Task: estimate the r2SCAN+rVV10 result for the etch step (*Ge)2(*SiCl)SiCl + Cl(g) → (*Ge)2SiCl2 + *SiCl• (Cl• breaking the Si-Si dimer bond; Ge in place of two of the site's Si neighbours) on Si(100)-(2×1), with one Cl on each dimer atom (1.18 nm² cell) (remark: other bonds change too; without the halogen atom's spin-orbit coupling).
Answer: zero-point correction to the reaction energy (from the separated reactants to the product) 0.03 eV